Q: What does HSE06-D3//r²SCAN+rVV10 give for MoF6 adsorbed on Si0.5Ge0.5(100)-(2×1), with one H on each dimer atom (coverage 0.82 per nm², reacted: split into MoF4 (on Si) and 2 × F (on Si), 2 Mo-F bonds opened) (remark: not checked against measurements; one random arrangement of the alloy; other products may be lower)?
A: The energy change on reactive adsorption of the gas-phase molecule (negative if exothermic) is -2.48 eV.

Q: What does RPBE-D3//r²SCAN+rVV10 give for Hf(NEtMe)4 adsorbed on Si(100)-(2×1), with one OH and one H on each dimer, and every OH on the same side of the row (coverage 0.42 per nm², reacted: HfC12H33N4 (with H from the surface, on O)) (remark: not checked against measurements; other products may be lower)?
A: The energy change on reactive adsorption of the gas-phase molecule (negative if exothermic) is -2.23 eV.

Q: What does rev-vdW-DF2//r²SCAN+rVV10 give for TiCl₄ adsorbed on bare rutile-phase SnO₂(110) (coverage 0.78 per nm², reacted: split into TiCl3 (on O and Sn) and Cl (on Sn), 1 Ti-Cl bond opened) (remark: not checked against measurements; depends on the slab's thickness; other products may be lower)?
A: The energy change on reactive adsorption of the gas-phase molecule (negative if exothermic) is -3.04 eV.

Task: estimate the rev-vdW-DF2//r²SCAN+rVV10 result for HfCl₄ on β-Ga₂O₃(010) with a fluorinated surface of 2.9 terminal and 8.7 bridging F per nm² (coverage 0.73 per nm², reacted: split into HfCl3 (on F and Ga) and Cl (on Ga), 1 Hf-Cl bond opened) (remark: not checked against measurements; the surface is metastable, as it has a lower form; other products may be lower).
Answer: energy change on reactive adsorption of the gas-phase molecule (negative if exothermic) -1.94 eV

Q: What does vdW-DF2 give for AlMe3 adsorbed on Ru(0001), with a quarter layer of O in hcp hollows (2×2) (coverage 0.99 per nm², reacted: split into AlC2H6 (on O and Ru) and CH3 (on Ru), 1 Al-C bond opened) (remark: not checked against measurements; counts from the monomer, though the vapour can be largely dimers; other products may be lower)?
A: The energy change on reactive adsorption of the gas-phase molecule (negative if exothermic) is -1.10 eV.

Task: estimate the r²SCAN+rVV10 result for N₂O/Ir(111), clean surface (coverage 0.98 per nm², reacted: split into N2 (on Ir) and O (on Ir), 1 N-O bond opened) (remark: this method missed its lab check; other products may be lower).
Answer: energy change on reactive adsorption of the gas-phase molecule (negative if exothermic) -3.09 eV

Q: What does vdW-DF2 give for Al(CH3)3 adsorbed on the bare Ti(0001) surface (coverage 0.84 per nm², reacted: split into AlC3H7 (on Ti) and 2 × H (on Ti), 2 C-H bonds opened) (remark: the same calculation in r2SCAN+rVV10 missed its lab check; counts from the monomer, though the vapour can be largely dimers; other products may be lower)?
A: The energy change on reactive adsorption of the gas-phase molecule (negative if exothermic) is -2.93 eV.

Task: estimate the r²SCAN+rVV10 result for SiH₃(NiPr₂)/W(110), clean surface (coverage 0.88 per nm², reacted: split into SiC6H16N (on W) and H (on W), 1 C-H bond opened) (remark: this method missed its lab check; other products may be lower).
Answer: energy change on reactive adsorption of the gas-phase molecule (negative if exothermic) -4.45 eV

Q: What does vdW-DF2 give for GaMe3 adsorbed on Mo(110), with half a layer of O in threefold hollows (2×1) (coverage 0.89 per nm², reacted: split into GaC2H6 (on O) and CH3 (on Mo), 1 Ga-C bond opened) (remark: not checked against measurements; other products may be lower)?
A: The energy change on reactive adsorption of the gas-phase molecule (negative if exothermic) is -1.10 eV.

Task: estimate the rev-vdW-DF2//r²SCAN+rVV10 result for WF₆ adsorbed at the bare (0001) face of α-Al₂O₃ (coverage 0.73 per nm², reacted: split into WF4 (on Al and O) and 2 × F (on Al), 2 W-F bonds opened) (remark: not checked against measurements; other products may be lower).
Answer: energy change on reactive adsorption of the gas-phase molecule (negative if exothermic) -3.44 eV

Task: estimate the rev-vdW-DF2//r²SCAN+rVV10 result for SiH₂Cl₂ on the bare (101) surface of anatase TiO₂ (coverage 0.86 per nm², reacted: split into SiH2Cl (on O and Ti) and Cl (on Ti), 1 Si-Cl bond opened) (remark: not checked against measurements; other products may be lower).
Answer: energy change on reactive adsorption of the gas-phase molecule (negative if exothermic) -1.28 eV

Task: estimate the vdW-DF2 result for trisilylamine adsorbed on bare RuAl(110) (coverage 1.00 per nm², reacted: split into Si3NH4 (on Al and Ru) and 5 × H (on Ru), 5 Si-H bonds opened) (remark: the same calculation in r2SCAN+rVV10 missed its lab check).
Answer: energy change on reactive adsorption of the gas-phase molecule (negative if exothermic) -2.76 eV

Task: estimate the RPBE-D3//r²SCAN+rVV10 result for acetylacetone (enol) adsorbed on α-cristobalite SiO2(101) with 4.9 Si-CH3 per nm² (coverage 0.61 per nm², reacted: C6H11O2 (with CH3 from the surface, on Si), 1 O-H bond opened and 1 O-H bond formed) (remark: not checked against measurements; other products may be lower).
Answer: energy change on reactive adsorption of the gas-phase molecule (negative if exothermic) -0.46 eV

Task: estimate the ωB97M-V//r²SCAN+rVV10 result for SiH₄/m-HfO₂(001) (clean surface) (coverage 0.95 per nm², reacted: split into SiH3 (on Hf and O) and H (on Hf), 1 Si-H bond opened) (remark: not checked against measurements; the surface is metastable, as it has a lower form; other products may be lower).
Answer: energy change on reactive adsorption of the gas-phase molecule (negative if exothermic) -2.03 eV

Q: What does RPBE-D3//r²SCAN+rVV10 give for atomic F adsorbed on Ge(110), with one H on each top Ge atom (coverage 0.74 per nm², reacted: HF (with H from the surface, unbound)) (remark: not checked against measurements; other products may be lower)?
A: The energy change on reactive adsorption of the gas-phase molecule (negative if exothermic) is -3.17 eV.

Task: estimate the r²SCAN+rVV10 result for AlMe3 adsorbed on GaAs(100)-(2×2), ending in As-S pairs (coverage 0.78 per nm², reacted: split into AlC2H6 (on As and S) and CH3 (on As), 1 Al-C bond opened) (remark: not checked against measurements; counts from the monomer, though the vapour can be largely dimers; other products may be lower).
Answer: energy change on reactive adsorption of the gas-phase molecule (negative if exothermic) -1.63 eV